Formula, Space group, Case, Theory, Strain perpendicular to the (010) plane [%]
orthorhombic Ni₅In₃, Cmmm, +1.6% biaxial strain in the (010) plane, r2SCAN meta-GGA, -1.893
orthorhombic Hf₂W₂N₃, Imm2, -3% biaxial strain in the (010) plane, r2SCAN meta-GGA, 1.483